Simulation summary

[HSE06] Ge, hydrogen-vacancy pair (H_i–Va_Ge), at the measured lattice, charge -2, spin 1/2, about Cs symmetry, nucleus: Ge with 4 Ge at 2.45 to 2.49 Å, 4.31 Å from the atom with the most spin, mean of 2 alike (remark: probably depends on the cell's size; sensitive to the k-mesh; the isotropic part lacks core polarization): ⁷³Ge A-tensor principal component with the smallest absolute value = -6.99 MHz, ⁷³Ge hyperfine principal value A_2 (ordered by magnitude) = -7.29 MHz, ⁷³Ge principal hyperfine coupling constant (largest in magnitude) = -13.6 MHz